Calculated properties

initially bare diamond(100), with symmetric dimers (2×1), then modified (added F: 2.0 per nm²), recoil ejection of F from the surface, kick along the outward normal to the F atom, which has 1 F-C bond to the surface and is outermost, 1.01 nm² cell at 0 K, one trajectory after a recoil of 5.804 eV
functional: r²SCAN molecular dynamics
rise of the F (at 7.44 fs): 0.53 Å
rise of the F (at 17.06 fs): 1.06 Å
rise of the F (at 30.3 fs): 1.57 Å
rise of the F (at 45.85 fs): 2.07 Å